DFT results

With PBEsol on HSE06 geometries, we obtain for a N-on-Ga antisite (N_Ga) in alpha-GaN (charge -1, spin 1/2, about Cs symmetry, nucleus: Ga with 4 N at 1.93 to 2.14 Å, 3.08 Å from the atom with the most spin, mean of 2 alike) (remark: the isotropic part lacks core polarization) an A_iso(⁶⁹Ga) of 24.4 MHz and a ⁶⁹Ga anisotropic hyperfine parameter b (A∥ = a + 2b) of 1.88 MHz.